Calculations on YTiAs (P4/nmm) with r2SCAN yield an Y-site V_zz of -2.87 ×10²¹ V/m², an asymmetry parameter of the electric field gradient at Y of 0.00, a Ti-site V_zz of 1.93 ×10²¹ V/m², an asymmetry parameter of the electric field gradient at Ti of 0.00, a Ti NQCC (absolute value) of 11.5 MHz and a position of the highest-frequency peak in the titanium NQR spectrum of 2.47 MHz.
Calculations on Sr2Ag4SnSb3 (P-4m2) with r²SCAN+rVV10 yield a Sr-site V_zz of 2.26 ×10²¹ V/m², an asymmetry parameter of the electric field gradient at Sr of 0.26, a Sr NQCC (absolute value) of 16.6 MHz, a position of the highest-frequency peak in the strontium NQR spectrum of 2.76 MHz, a Sn-site V_zz of -23.3 ×10²¹ V/m² and an asymmetry parameter of the electric field gradient at Sn of 0.00.
With r2SCAN, we obtain for SrCa2YRh (#123) a Sr-site V_zz of 1.48 ×10²¹ V/m², an asymmetry parameter of the electric field gradient at Sr of 0.00, a Sr NQCC (absolute value) of 10.9 MHz, a position of the highest-frequency peak in the strontium NQR spectrum of 1.82 MHz, a Ca-site V_zz of -4.75 ×10²¹ V/m² and an asymmetry parameter of the electric field gradient at Ca of 0.13.
With r²SCAN+rVV10, we obtain for W3MoTe2Se6 (#187) a Mo-site V_zz of -7.90 ×10²¹ V/m², an asymmetry parameter of the electric field gradient at Mo of 0.00, a Mo NQCC (absolute value) of 4.20 MHz, a position of the highest-frequency peak in the molybdenum NQR spectrum of 1.26 MHz, a Te-site V_zz of -14.4 ×10²¹ V/m² and an asymmetry parameter of the electric field gradient at Te of 0.00.
With r²SCAN+rVV10, we obtain for CsBa2Cl5 (#14) a Cs-site V_zz of 5.28 ×10²¹ V/m², an asymmetry parameter of the electric field gradient at Cs of 0.25, a Cs NQCC (absolute value) of 0.438 MHz and a position of the highest-frequency peak in the cesium NQR spectrum of 0.093 MHz.
Calculations on SrY2Ni4Ga2 (C2/m) with r2SCAN yield a Sr-site V_zz of -8.26 ×10²¹ V/m², an asymmetry parameter of the electric field gradient at Sr of 0.08, a Sr NQCC (absolute value) of 60.9 MHz, a position of the highest-frequency peak in the strontium NQR spectrum of 10.1 MHz, an Y-site V_zz of -6.58 ×10²¹ V/m² and an asymmetry parameter of the electric field gradient at Y of 0.89.
Calculations on CeNi5Si2 (#71) with r2SCAN yield a Si-site V_zz of 1.87 ×10²¹ V/m² and an asymmetry parameter of the electric field gradient at Si of 0.42.
With r²SCAN+rVV10, we obtain for NaPmTe2 (#166) a Na-site V_zz of -0.015 ×10²¹ V/m², an asymmetry parameter of the electric field gradient at Na of 0.00, a Na NQCC (absolute value) of 0.037 MHz, a position of the highest-frequency peak in the sodium NQR spectrum of 0.019 MHz, a Te-site V_zz of -0.119 ×10²¹ V/m² and an asymmetry parameter of the electric field gradient at Te of 0.00.
Calculations on PdInSn (#69) with r2SCAN yield a Pd-site V_zz of -5.00 ×10²¹ V/m², an asymmetry parameter of the electric field gradient at Pd of 0.21, a Pd NQCC (absolute value) of 79.8 MHz, a position of the highest-frequency peak in the palladium NQR spectrum of 23.7 MHz, an In-site V_zz of -5.74 ×10²¹ V/m² and an asymmetry parameter of the electric field gradient at In of 0.42.
With r²SCAN+rVV10, we obtain for Hf3TeBr7 (#8) a Te-site V_zz of 6.10 ×10²¹ V/m² and an asymmetry parameter of the electric field gradient at Te of 0.05.
Calculations on LaMgPdAg (#160) with r2SCAN yield an Ag-site V_zz of 8.40 ×10²¹ V/m² and an asymmetry parameter of the electric field gradient at Ag of 0.00.
Calculations on NaSrAs (#189) with r²SCAN+rVV10 yield a Na-site V_zz of -0.48 ×10²¹ V/m², an asymmetry parameter of the electric field gradient at Na of 0.59, a Na NQCC (absolute value) of 1.20 MHz, a position of the highest-frequency peak in the sodium NQR spectrum of 0.633 MHz, a Sr-site V_zz of 5.67 ×10²¹ V/m² and an asymmetry parameter of the electric field gradient at Sr of 0.08.
With r²SCAN+rVV10, we obtain for SrAs2O4 (#5) a Sr-site V_zz of 5.45 ×10²¹ V/m², an asymmetry parameter of the electric field gradient at Sr of 0.22, a Sr NQCC (absolute value) of 40.2 MHz and a position of the highest-frequency peak in the strontium NQR spectrum of 6.67 MHz.
Calculations on C12H15O2S4Sb (#2) with r²SCAN+rVV10 yield a Sb-site V_zz of -45.8 ×10²¹ V/m², an asymmetry parameter of the electric field gradient at Sb of 0.29, a Sb NQCC (absolute value) of 602 MHz and a position of the highest-frequency peak in the antimony NQR spectrum of 178 MHz.
Calculations on Rb3Tl2AgCl6 (#12) with r²SCAN+rVV10 yield a Tl-site V_zz of 4.83 ×10²¹ V/m², an asymmetry parameter of the electric field gradient at Tl of 0.06, an Ag-site V_zz of 0.90 ×10²¹ V/m² and an asymmetry parameter of the electric field gradient at Ag of 0.80.
With r²SCAN+rVV10, we obtain for K2CdZr(C2O4)4·8H2O (#82) a Cd-site V_zz of 2.84 ×10²¹ V/m², an asymmetry parameter of the electric field gradient at Cd of 0.00, a Zr-site V_zz of -0.48 ×10²¹ V/m², an asymmetry parameter of the electric field gradient at Zr of 0.00, a Zr NQCC (absolute value) of 2.05 MHz and a position of the highest-frequency peak in the zirconium NQR spectrum of 0.616 MHz.